Simulation summary

- AlN constrained to the flat-layered hexagonal structure with B (8.33% of total cations) progressively filling consecutive cation layers stacked along [0001], relaxed lattice, Al<sub>44</sub>B<sub>4</sub>N<sub>48</sub> simulation cell: HSE06 on r2SCAN+rVV10 geometries (remark: not checked against measurements) energy relative to the wurtzite phase 287.1 meV per formula unit
- hafnium(IV) oxide (space group Pca2<sub>1</sub>, no. 29), O-site Si, at the 4a Wyckoff position with 3 Hf + 1 O neighbours, average distance 2.21 Å: r2SCAN with HSE06 band edges (remark: a further charge may be stable) highest stable charge 6 e, lowest stable charge -2 e
- Ru (space group P63/mmc), free-standing 2.35 nm thick (0001) film, 11 atomic layers: r²SCAN relaxed interlayer spacing (layers 1 and 2 from the top) 2.051 Å, relaxed interlayer spacing (layers 2 and 3 from the top) 2.135 Å, relaxed interlayer spacing (layers 3 and 4 from the top) 2.141 Å
- boron-doped wurtzite AlN, 25% of cation sites, column-ordered along the c direction, relaxed lattice, Al<sub>36</sub>B<sub>12</sub>N<sub>48</sub> simulation cell: r2SCAN+rVV10 (remark: the same calculation in HSE06 missed its lab check) calculated band gap (counting any defect levels) 5.10 eV
- free-standing ZrO<sub>2</sub> slab (parent phase: polar orthorhombic Pca21, orientation: (100), cation layers: 6), polar axis c, 1×2 cell, bare, doped with 1 La for Zr and 1 interstitial H per 51 Å² cell, dopants in the second cation layer: r2SCAN+rVV10 (remark: not checked against measurements; includes a move of the H to the surface; the k-mesh can miss a band edge) ionisation energy (face near the dopants) 6.00 eV, ionisation energy (far face) 7.58 eV, electron affinity (face near the dopants) 2.23 eV, electron affinity (far face) 3.82 eV, calculated band gap (counting any surface states) 3.77 eV
- the aqueous cleavage of the Ga-As bond of GaCl2(H2O)-AsH2 (a cluster model of GaAs) by H3PO4, 3 further explicit waters, etchant at 1 mol/L, a path on which the metal first binds the new group: ωB97M-V/C-PCM//B3LYP-D4 (remark: this method missed its lab check; includes the metal's uptake of water; the metal may hold too few waters) Gibbs energy of the reactant complex relative to the separated reactants (25 °C) 6.7 kJ/mol, Gibbs energy of the first transition state relative to the separated reactants (Ga-O forms, 25 °C) 28.9 kJ/mol, Gibbs energy of the first intermediate relative to the separated reactants (with the bond whole and a new group other than water on the metal, 25 °C) -21.7 kJ/mol, Gibbs energy of the second transition state relative to the separated reactants (2 H transfers, 25 °C) 55.3 kJ/mol, Gibbs energy of the second intermediate relative to the separated reactants (with the bond whole and a new group other than water on the metal, 25 °C) 24.4 kJ/mol, Gibbs energy of the third transition state relative to the separated reactants (Ga-As breaks, 25 °C) 8.5 kJ/mol
- baddeleyite (zirconium(IV) oxide), Zr-site Os, overall spin moment 1 μB when the defect charge is -3, 0 μB when it is -4, metastable arrangement when it is -3: DD-r2SCAN + one-dimensional multiphonon theory with HSE06 coupling (remark: one charge is never the lowest (negative U); the repulsion is overstated; such values missed their lab check badly, and real capture can be far faster) direct multiphonon capture cross-section at 300 K (electron capture at charge -3) 1.2e-20 cm²
- AlMe3 adsorbed on Ge(100)-(2×1), with one OH and one H on each dimer, and every OH on the same side of the row, coverage 0.78 per nm², reacted: split into AlC2H7O (with OH from the surface, on O) and CH3 (on Ge), 1 Al-C bond opened: r2SCAN+rVV10 (remark: not checked against measurements; counts from the monomer, though the vapour can be largely dimers; other products may be lower) reactive adsorption energy from the gas (negative if exothermic) -2.70 eV